Calculations on super-Cmcm InSb with HSE yield a density of states N(E) averaged over approximately EF ± 0.4 eV of 0.309 states/eV per atom. With DFT-LDA, we obtain for the point defect Te(Sb) in permingeatite (Cu3SbSe4) (1/4 substitution) a density of states N(E) averaged over approximately EF ± 0.4 eV of 0.399 states/eV per atom. With HSEsol, we obtain for the point defect Hf(Ti) (site 2 of 4) in tetragonal Zn2NbTi9 in P4/mmm, #123 (1/18 substitution) a density of states N(E) averaged over approximately EF ± 0.4 eV of 0.865 states/eV per atom. Calculations on cubic ZnNi4U in F-43m, #216 with GGA-PBEsol yield a density of states N(E) averaged over approximately EF ± 0.4 eV of 1.396 states/eV per atom.